DFT results

Calculations on C1 N1 Nb2 [P-6m2, hexagonal] with r2SCAN yield a ΔHf of -0.97 eV/atom. With SevenNet-l3i5 (machine-learned potential), we obtain for C1 Ge1 Mo2 [P-6m2, hexagonal] a ΔHf of -0.10 eV/atom. Calculations on chalcopyrite LiInTe2 [I-42d] with PBEsol yield a ΔHf of -0.58 eV/atom. Calculations on Zr3TiC4 [Pm-3m] with MS2 (remark: doubtful: it includes the strain energy of another functional's geometry) yield a ΔHf of -0.85 eV/atom.